Computed values

Calculations on Sn$_2$Si$_5$Ge (P3m1) (uniaxial [11$\bar{2}$0] strain of +0.5%) with MACE-MPA-0 (machine-learned potential) yield an average volume per atom of 24.4 Å³ per atom.
With r²SCAN+SOC, we obtain for a two-dimensional crystal of ZrSnSe$_4$ a D(E) averaged from about 0.2 eV below to about 0.2 eV above E$_F$ of 0.120 states/eV per atom and a mean 2D Young's modulus of 52.76 N/m.
Calculations on TaNbW$_2$ (Pmmm) with rSCAN (remark: doubtful: it includes the strain energy of another functional's geometry) yield a formation energy per atom of -0.05 eV atom⁻¹.
With GGA-PBE, we obtain for strontium tin oxide (SrSnO$_3$) (P4/mbm) (+1.6% (001) biaxial strain, out-of-plane dimension fixed) an average nearest-neighbor distance of 2.210 Å, a minimum first-shell coordination distance d$_{min}$ of Sr of 2.656 Å and a maximum distance from Sr to its first-shell neighbors of 2.918 Å.